Simulation summary

| Compound | Symmetry | System | Theory | Surface energy per unit area [J/m²] |
|---|---|---|---|---|
| tetragonal Ga4Rh(001) surface | P-421c, No. 114 | 13.0 Å thin film | GGA-PBEsol | 1.21 |